Q: What does DFT-PBEsol give for a neutral vacant Au site (site 1 of 4) in Au₄Ag₅InSn₂ [P3m1, #156] (48-atom supercell, elemental reference states)?
A: The defect formation enthalpy ΔHf is 0.83 eV.

Task: estimate the DFT-PBEsol result for a neutral Si antisite on the Cu site in Ca₂Ni₃CuSi₂ [P3m1, #156] (32-atom supercell, elemental reference states) (remark: doubtful).
Answer: defect formation enthalpy ΔHf -0.53 eV

Task: estimate the DFT-PBEsol result for a neutral vacant Cu site (site 2 of 3) in η2-AlCu [C2/m, #12] (in the aluminum-rich limit, using a cell of 30 atoms).
Answer: defect formation enthalpy ΔHf 0.48 eV

Q: What does r2SCAN+D3(BJ) give for a neutral vacant S site (site 6 of 7) in Ta₂W₂S₇Te [P1, #1] (24-atom supercell, elemental reference states)?
A: The defect formation enthalpy ΔHf is 3.20 eV.

Q: What does MACE-MPA-0 (machine-learned potential) give for a neutral Ir vacancy in YIrAsO [P4/nmm] (32-atom cell, from the pure elements)?
A: The defect formation enthalpy ΔHf is 0.72 eV.

Task: estimate the r2SCAN+rVV10 result for a neutral Fe-on-Ga antisite in FeGaAl [I4mm] (27-atom cell, from the pure elements) (remark: doubtful: the cell, or its vacuum, may be too small for this result).
Answer: defect formation enthalpy ΔHf 0.58 eV

Task: estimate the r2SCAN+rVV10 result for a neutral Cu vacancy in AuAgCuIn3 [C2/m] (36-atom cell, from the pure elements).
Answer: defect formation enthalpy ΔHf 0.17 eV

Task: estimate the DFT-r2SCAN result for a neutral Ti antisite on the Hf site in HfTiNi₂Cu₂In₂ [P4̄m2, #115] (32-atom supercell, elemental reference states).
Answer: defect formation enthalpy ΔHf 0.25 eV

Task: estimate the r2SCAN+SOC result for a neutral Ta antisite on the Mo site (site 3 of 3) in ordered Ta₀.₂Nb₀.₈Mo [P4/mmm, #123] (40-atom supercell, elemental reference states).
Answer: defect formation enthalpy ΔHf 0.27 eV

Q: What does MACE-MPA-0+D3(BJ) (machine-learned potential) give for a neutral In-on-As antisite (next to 1 Ca, 3 In and 3 Sr) in Sr2CaIn2As4 [P-1] (36-atom cell, from the pure elements)?
A: The defect formation enthalpy ΔHf is 1.39 eV.

Task: estimate the r2SCAN+D3(BJ) result for a neutral vacant Al site (site 2 of 2) in VAl₄O₇ [Cmcm, #63] (48-atom supercell, elemental reference states).
Answer: defect formation enthalpy ΔHf 4.58 eV

Task: estimate the DFT (LDA) result for neutral C in an interstitial position in Mg₁₂In₃Bi [P4/mmm, #123] (32-atom supercell, elemental reference states) (remark: doubtful: it includes the strain energy of another functional's geometry).
Answer: defect formation enthalpy ΔHf 1.44 eV

Q: What does PBEsol+D3(BJ) give for a neutral vacant Cd site in Sr₂CdAs₂ [Cmc2₁, #36] (30-atom supercell, elemental reference states) (remark: doubtful: it includes the strain energy of another functional's geometry)?
A: The defect formation enthalpy ΔHf is 2.51 eV.

Task: estimate the r2SCAN+SOC result for a neutral Se vacancy in Sc4Sb3Se [Pmm2] (32-atom cell, from the pure elements) (remark: doubtful: it includes the strain energy of another functional's geometry).
Answer: defect formation enthalpy ΔHf 5.00 eV

Task: estimate the DFT-PBEsol result for neutral interstitial La in La₃Pd [Cmcm, #63] (in the palladium-rich limit, using a cell of 24 atoms).
Answer: defect formation enthalpy ΔHf 2.20 eV

Q: What does DFT-r2SCAN give for neutral interstitial Sr in SrRh₆SbAs₃ [P6̄m2, #187] (33-atom supercell, elemental reference states) (remark: doubtful)?
A: The defect formation enthalpy ΔHf is 6.15 eV.

Task: estimate the DFT (LDA) result for a neutral vacant Ag site in PdAgTl₂Cl₆ [Fm3̄m, #225] (40-atom supercell, elemental reference states) (remark: doubtful: it includes the strain energy of another functional's geometry).
Answer: defect formation enthalpy ΔHf 0.40 eV

Task: estimate the DFT-PBEsol result for a neutral vacant Y site (site 1 of 3) in diyttrium triselenide [C2/m, #12] (in the selenium-rich limit, using a cell of 30 atoms).
Answer: defect formation enthalpy ΔHf 3.42 eV

Q: What does PET-MAD-S 1.6 (machine-learned potential) give for a neutral vacant Ru site (site 1 of 3) in Ta₅NbW₃Ru₃ [Pm, #6] (24-atom supercell, elemental reference states)?
A: The defect formation enthalpy ΔHf is 2.97 eV.

Task: estimate the DFT-PBEsol result for a neutral Si-on-Cu antisite (next to 8 Cu and 2 Si) in CaCu11Si [P-1] (26-atom cell, from the pure elements).
Answer: defect formation enthalpy ΔHf -0.05 eV

Q: What does DFT-PBEsol give for neutral interstitial Si in TiSi₃O₈ [P3, #143] (36-atom supercell, elemental reference states)?
A: The defect formation enthalpy ΔHf is 3.17 eV.

Q: What does DFT-PBEsol give for neutral interstitial La in La₂ScRh₄P₃ [P4̄m2, #115] (30-atom supercell, elemental reference states)?
A: The defect formation enthalpy ΔHf is 4.57 eV.

Q: What does PET-MAD-S 1.6 (machine-learned potential) give for a neutral Al antisite on the Mg site (10-fold site) in BaMg₈Al₄ [I4/mmm, #139] (52-atom supercell, elemental reference states)?
A: The defect formation enthalpy ΔHf is -0.02 eV.

Task: estimate the PBEsol+D3(BJ) result for a neutral O vacancy in Ca2BiO4 [Fd-3m] (56-atom cell, from the pure elements) (remark: doubtful: it includes the strain energy of another functional's geometry).
Answer: defect formation enthalpy ΔHf 1.43 eV